DFT results

| compound | symmetry | method | result |
|---|---|---|---|
| CsBa2IO6 | R-3 | r²SCAN | minimum iodine–oxygen bond distance d_min 1.89 Å; minimum barium–oxygen bond distance d_min 2.66 Å; minimum cesium–oxygen bond distance d_min 2.89 Å |
| CaNi5P2 | Immm | r²SCAN | minimum nickel–phosphorus bond distance d_min 2.16 Å; minimum calcium–phosphorus bond distance d_min 2.89 Å |